First-principles data

r²SCAN+rVV10 gives the reaction RuCp2 → C10H9Ru* + H* (by C-H scission; RuCp2 = bis(cyclopentadienyl)ruthenium) at a full inhibitor layer of butylphosphonic acid (bound by BuPO3H2 → PC4H10O3* + ½ H2; 5.4 per nm²), less one molecule per cell, on bare Cu(111) slab (1.48 nm² supercell) (remark: an unconfirmed saddle; the inhibitors move aside, over an unknown barrier; the reference layer relaxed to a lower form) a QTAIM charge of the reacting Cu atom at the transition state of 0.17 e, a QTAIM charge of the reacting C atom at the transition state of -0.30 e and a QTAIM charge of the reacting H atom at the transition state of -0.04 e.

r²SCAN+rVV10 predicts that the ligand transfer O* + Hacac → O-H* + acac*, which hands acac to a top Cu atom (originally bonded to 1 O) on unpassivated Cu<sub>2</sub>O(111) surface (1.24 nm² surface cell) has a Bader atomic charge of the reacting copper atom in the transition-state structure of 0.59 e and a Bader atomic charge of the reacting hydrogen atom in the transition-state structure of 0.66 e.